First-principles data

Compound & Space group & System & Theory & Remark & Result \\
\hline
tetragonal Pt11Zr9 & I4/m, no. 87 & r2SCAN-relaxed structure & LAK & - & specific Sharvin conductance, (001) plane 0.355 ×10¹⁵ S/m²; specific Sharvin conductance, (100) plane 0.301 ×10¹⁵ S/m²; specific Sharvin conductance, (110) plane 0.296 ×10¹⁵ S/m²; specific Sharvin conductance, (101) plane 0.339 ×10¹⁵ S/m²; specific Sharvin conductance, (111) plane 0.330 ×10¹⁵ S/m² \\
orthorhombic LuZn2 & Imma, no. 74 & r²SCAN geometry, a < b < c setting & DFT (r2SCAN) & - & specific Sharvin conductance, (111) plane 0.568 ×10¹⁵ S/m² \\
cubic InLi2Mg & Fm-3m, no. 225 & r2SCAN-relaxed structure & LAK & - & specific Sharvin conductance, (001) plane 0.619 ×10¹⁵ S/m²; specific Sharvin conductance, (110) plane 0.642 ×10¹⁵ S/m²; specific Sharvin conductance, (111) plane 0.668 ×10¹⁵ S/m² \\
trigonal Al3Cu2 & P-3m1, no. 164 & - & DFT (PBEsol) & not checked against measurements & specific Sharvin conductance, (0001) plane 0.575 ×10¹⁵ S/m²; specific Sharvin conductance, (10-10) plane 0.592 ×10¹⁵ S/m²; specific Sharvin conductance, (11-20) plane 0.588 ×10¹⁵ S/m²; specific Sharvin conductance, (10-11) plane 0.587 ×10¹⁵ S/m²; ⟨G/A⟩ in the ballistic limit, averaged over all plane normals 0.570 ×10¹⁵ S/m² \\
hexagonal Cs7O & P-6m2, no. 187 & r2SCAN-relaxed structure & DFT (PBEsol) & - & specific Sharvin conductance, (0001) plane 0.113 ×10¹⁵ S/m²; specific Sharvin conductance, (10-10) plane 0.109 ×10¹⁵ S/m²; specific Sharvin conductance, (11-20) plane 0.113 ×10¹⁵ S/m²; specific Sharvin conductance, (10-11) plane 0.121 ×10¹⁵ S/m² \\
orthorhombic B3CNb3 & Cmcm, no. 63 & r²SCAN meta-GGA geometry, axes labelled b, a, c from longest to shortest & DFT (r2SCAN) & - & specific Sharvin conductance, (111) plane 0.510 ×10¹⁵ S/m² \\
orthorhombic PtSi & Pnma & r2SCAN structure, axes b < a < c & DFT (r2SCAN) & the lattice has imaginary phonons at 295 K in one or more functionals & specific Sharvin conductance, (001) plane 0.398 ×10¹⁵ S/m²; specific Sharvin conductance, (100) plane 0.455 ×10¹⁵ S/m²; specific Sharvin conductance, (010) plane 0.429 ×10¹⁵ S/m²; specific Sharvin conductance, (110) plane 0.439 ×10¹⁵ S/m²; specific Sharvin conductance, (101) plane 0.453 ×10¹⁵ S/m²; specific Sharvin conductance, (011) plane 0.437 ×10¹⁵ S/m² \\
h-Al2Ti & - & a < b setting & DFT (PBEsol) & not checked against measurements & specific Sharvin conductance, (001) plane 0.332 ×10¹⁵ S/m²; specific Sharvin conductance, (100) plane 0.477 ×10¹⁵ S/m²; specific Sharvin conductance, (010) plane 0.395 ×10¹⁵ S/m²; specific Sharvin conductance, (110) plane 0.463 ×10¹⁵ S/m²; specific Sharvin conductance, (101) plane 0.429 ×10¹⁵ S/m²; specific Sharvin conductance, (011) plane 0.338 ×10¹⁵ S/m² \\
Pd2Ga & Pnma & r2SCAN structure, axes b < a < c & LAK & - & specific Sharvin conductance, (001) plane 0.649 ×10¹⁵ S/m²; specific Sharvin conductance, (100) plane 0.448 ×10¹⁵ S/m²; specific Sharvin conductance, (010) plane 0.620 ×10¹⁵ S/m²; specific Sharvin conductance, (110) plane 0.572 ×10¹⁵ S/m²; specific Sharvin conductance, (101) plane 0.524 ×10¹⁵ S/m²; specific Sharvin conductance, (011) plane 0.658 ×10¹⁵ S/m² \\
LaCo2B2 & I4/mmm & r2SCAN structure & DFT (PBEsol) & - & specific Sharvin conductance, (001) plane 0.602 ×10¹⁵ S/m²; specific Sharvin conductance, (100) plane 0.486 ×10¹⁵ S/m²; specific Sharvin conductance, (110) plane 0.502 ×10¹⁵ S/m²; specific Sharvin conductance, (101) plane 0.502 ×10¹⁵ S/m²; specific Sharvin conductance, (111) plane 0.512 ×10¹⁵ S/m² \\
orthorhombic B4Co2Mo & Immm, no. 71 & r²SCAN geometry, a < b < c setting & LAK & - & specific Sharvin conductance, (111) plane 0.573 ×10¹⁵ S/m² \\
hexagonal Lu5NiPb3 & P6_3/mcm, no. 193 & r2SCAN-relaxed structure & DFT (PBEsol) & - & specific Sharvin conductance, (0001) plane 0.426 ×10¹⁵ S/m²; specific Sharvin conductance, (10-10) plane 0.288 ×10¹⁵ S/m²; specific Sharvin conductance, (11-20) plane 0.287 ×10¹⁵ S/m²; specific Sharvin conductance, (10-11) plane 0.375 ×10¹⁵ S/m² \\
rhombohedral KS2Zr & R-3m, no. 166 & r2SCAN-relaxed structure & r2SCAN + spin-orbit coupling & the lattice has imaginary phonons at 295 K in one or more functionals & specific Sharvin conductance, (0001) plane 0.115 ×10¹⁵ S/m²; specific Sharvin conductance, (10-10) plane 0.473 ×10¹⁵ S/m²; specific Sharvin conductance, (11-20) plane 0.467 ×10¹⁵ S/m²; specific Sharvin conductance, (10-11) plane 0.468 ×10¹⁵ S/m² \\
trigonal Li7Pb2 & P-3m1, no. 164 & r2SCAN-relaxed structure & r2SCAN + spin-orbit coupling & - & specific Sharvin conductance, (0001) plane 0.186 ×10¹⁵ S/m²; specific Sharvin conductance, (10-10) plane 0.296 ×10¹⁵ S/m²; specific Sharvin conductance, (11-20) plane 0.297 ×10¹⁵ S/m²; specific Sharvin conductance, (10-11) plane 0.273 ×10¹⁵ S/m² \\
CrGa4 & Im-3m & r2SCAN structure & hybrid DFT (HSE06) & its Fermi surface is small, so slight doping could change this greatly & specific Sharvin conductance, (001) plane 0.0452 ×10¹⁵ S/m²; specific Sharvin conductance, (110) plane 0.0454 ×10¹⁵ S/m²; specific Sharvin conductance, (111) plane 0.0467 ×10¹⁵ S/m² \\
orthorhombic BaIn2Pt & Cmcm, no. 63 & r2SCAN-relaxed structure, a < c < b & hybrid DFT (HSE06) & - & specific Sharvin conductance, (001) plane 0.362 ×10¹⁵ S/m²; specific Sharvin conductance, (100) plane 0.343 ×10¹⁵ S/m²; specific Sharvin conductance, (010) plane 0.301 ×10¹⁵ S/m²; specific Sharvin conductance, (110) plane 0.334 ×10¹⁵ S/m²; specific Sharvin conductance, (101) plane 0.340 ×10¹⁵ S/m²; specific Sharvin conductance, (011) plane 0.364 ×10¹⁵ S/m² \\
D023-ZrGa3 & I4/mmm & r2SCAN structure & r2SCAN + spin-orbit coupling & - & specific Sharvin conductance, (001) plane 0.296 ×10¹⁵ S/m²; specific Sharvin conductance, (100) plane 0.455 ×10¹⁵ S/m²; specific Sharvin conductance, (110) plane 0.460 ×10¹⁵ S/m²; specific Sharvin conductance, (101) plane 0.451 ×10¹⁵ S/m²; specific Sharvin conductance, (111) plane 0.456 ×10¹⁵ S/m² \\
NiAs-type CuSn & P63/mmc & - & TASK & not checked against measurements & specific Sharvin conductance, (0001) plane 0.806 ×10¹⁵ S/m²; specific Sharvin conductance, (10-10) plane 0.839 ×10¹⁵ S/m²; specific Sharvin conductance, (11-20) plane 0.841 ×10¹⁵ S/m²; specific Sharvin conductance, (10-11) plane 0.813 ×10¹⁵ S/m²; ⟨G/A⟩ in the ballistic limit, averaged over all plane normals 0.813 ×10¹⁵ S/m² \\
MgNiGe & Pnma & r2SCAN structure, axes b < a < c & r2SCAN + spin-orbit coupling & - & specific Sharvin conductance, (111) plane 0.587 ×10¹⁵ S/m² \\
orthorhombic CaMgPd & Pnma, no. 62 & r2SCAN-optimized geometry with lattice parameters b < a < c & DFT (PBEsol) & - & specific Sharvin conductance, (111) plane 0.484 ×10¹⁵ S/m² \\
BaPd2As2 & I4/mmm & r2SCAN structure & r2SCAN + spin-orbit coupling & - & specific Sharvin conductance, (001) plane 0.185 ×10¹⁵ S/m²; specific Sharvin conductance, (100) plane 0.411 ×10¹⁵ S/m²; specific Sharvin conductance, (110) plane 0.444 ×10¹⁵ S/m²; specific Sharvin conductance, (101) plane 0.408 ×10¹⁵ S/m²; specific Sharvin conductance, (111) plane 0.442 ×10¹⁵ S/m² \\
TiRe & Pm-3m & - & TASK & not checked against measurements & specific Sharvin conductance, (001) plane 1.22 ×10¹⁵ S/m²; specific Sharvin conductance, (110) plane 1.19 ×10¹⁵ S/m²; specific Sharvin conductance, (111) plane 1.19 ×10¹⁵ S/m²; ⟨G/A⟩ in the ballistic limit, averaged over all plane normals 1.20 ×10¹⁵ S/m² \\
tetragonal Hf3Te2 & I4/mmm, no. 139 & r2SCAN-relaxed structure & r2SCAN + spin-orbit coupling & without dispersion, so weakly bound layers or chains may lie too far apart & specific Sharvin conductance, (001) plane 0.0644 ×10¹⁵ S/m²; specific Sharvin conductance, (100) plane 0.342 ×10¹⁵ S/m²; specific Sharvin conductance, (110) plane 0.331 ×10¹⁵ S/m²; specific Sharvin conductance, (101) plane 0.336 ×10¹⁵ S/m²; specific Sharvin conductance, (111) plane 0.328 ×10¹⁵ S/m² \\
LuGa3 & Pm-3m & r2SCAN structure & r2SCAN + spin-orbit coupling & - & specific Sharvin conductance, (001) plane 0.818 ×10¹⁵ S/m²; specific Sharvin conductance, (110) plane 0.818 ×10¹⁵ S/m²; specific Sharvin conductance, (111) plane 0.803 ×10¹⁵ S/m² \\